DFT results

The reaction Hf(OtBu)4 → Hf(OtBu)3* + OtBu* (Hf(OtBu)4 = tetrakis(tert-butoxo)hafnium) at a full inhibitor layer of trimethoxy(propyl)silane (bound by Si(nPr)(OMe)3 → SiC6H15O3* + ½ H2; 1.9 per nm²), less one molecule per cell, on bare ruthenium(0001) (supercell area 1.57 nm², p_gas = 10 Pa) was studied in transition-state theory on r2SCAN+rVV10 (remark: not checked against measurements; the product can fall back, so it assumes a further step that takes 1 s; with estimated vibrations), where its log10 of the net rate per site in s⁻¹, ignoring competing reactions (150 °C) equals -13.8, its log10 of the net rate per site in s⁻¹, ignoring competing reactions (250 °C) equals -14.3 and its log10 of the net rate per site in s⁻¹, ignoring competing reactions (350 °C) equals -14.8.
The reaction O-H* + HfCl4 → O-HfCl3* + HCl at a full inhibitor layer of (dimethylamino)trimethylsilane (bound by SiMe3(NMe2) + H* → SiC3H9* + C2H7N; 2.8 per nm²) on amorphous SiO2 with 4.1 OH per 100 Å² of surface (supercell area 1.45 nm², p_gas = 10 Pa) was studied in transition-state theory on r2SCAN+rVV10 (remark: not checked against measurements; one patch of a glass that a learned potential made; the slab has a lower form; with estimated vibrations), where its log10 of the net rate per site in s⁻¹, ignoring competing reactions (150 °C) equals -9.5, its log10 of the net rate per site in s⁻¹, ignoring competing reactions (250 °C) equals -7.9 and its log10 of the net rate per site in s⁻¹, ignoring competing reactions (350 °C) equals -6.8.
The reaction [C5H7O2]* + Mo(CO)6 → [C5H7O2]Mo(CO)5* + CO at a full inhibitor layer of acetylacetone (enol) (bound by Hacac + OH* → C5H7O2* + H2O; 3.6 per nm²), less one molecule per cell, on amorphous Al2O3 with 7.2 OH per 100 Å² of surface (supercell area 1.11 nm², p_gas = 10 Pa) was studied in transition-state theory on ωB97M-V//r2SCAN+rVV10 (remark: not checked against measurements; one patch of a glass that a learned potential made; the slab has a lower form; with estimated vibrations), where its log10 of the net rate per site in s⁻¹, ignoring competing reactions (150 °C) equals -9.0, its log10 of the net rate per site in s⁻¹, ignoring competing reactions (250 °C) equals -7.1 and its log10 of the net rate per site in s⁻¹, ignoring competing reactions (350 °C) equals -5.9.
The reaction pyridine → C5H4N* + H* (by C-H scission) on bare W(110) (1.13 nm² cell, gas at 10 Pa) was studied in transition-state theory on r2SCAN+rVV10 (remark: this method missed its lab check on sticking probabilities; assumes that the H is carried off), where its log10 of the net rate per site in s⁻¹, ignoring competing reactions (150 °C) equals 4.4, its log10 of the net rate per site in s⁻¹, ignoring competing reactions (250 °C) equals 4.4, its log10 of the net rate per site in s⁻¹, ignoring competing reactions (350 °C) equals 4.4 and its log10 of the net rate per site in s⁻¹, ignoring competing reactions (450 °C) equals 4.3.
Within transition-state theory on rev-vdW-DF2//r2SCAN+rVV10, the reaction nPrCOOH → C4H7O2* + H* (by O-H scission, opening one of the surface's Si-N bonds; nPrCOOH = butanoic acid) on amorphous Si3N4 with surface densities of 4.3 NH2 and 4.3 NH per nm² (supercell area 1.16 nm², p_gas = 10 Pa) (remark: this method missed its lab check on sticking probabilities; its edge-sharing tetrahedra may be unusually reactive; one patch of a glass that a learned potential made; the product can fall back, so it assumes a further step that takes 1 s; the slab has a lower form; with estimated vibrations) is found to have a log10 of the net rate per site in s⁻¹, ignoring competing reactions (150 °C) of -2.2, a log10 of the net rate per site in s⁻¹, ignoring competing reactions (250 °C) of -4.5, a log10 of the net rate per site in s⁻¹, ignoring competing reactions (350 °C) of -6.0 and a log10 of the net rate per site in s⁻¹, ignoring competing reactions (450 °C) of -7.1.
Within transition-state theory on r2SCAN+rVV10, the reaction Hf(NMe2)4 → HfC8H24N4(H)* (in which the surface's O-H bond parts, with what it took from the surface in brackets; Hf(NMe2)4 = tetrakis(dimethylamido)hafnium) at a full inhibitor layer of iodoethane (bound by EtI → C2H5* + I*; 1.7 per nm²), less one molecule per cell, on amorphous HfO2 with 6.7 OH per 100 Å² of surface (supercell area 1.19 nm², p_gas = 10 Pa) (remark: not checked against measurements; one patch of a glass that a learned potential made; the product can fall back, so it assumes a further step that takes 1 s; with estimated vibrations) is found to have a log10 of the net rate per site in s⁻¹, ignoring competing reactions (150 °C) of 4.1, a log10 of the net rate per site in s⁻¹, ignoring competing reactions (250 °C) of 0.0 and a log10 of the net rate per site in s⁻¹, ignoring competing reactions (350 °C) of -3.3.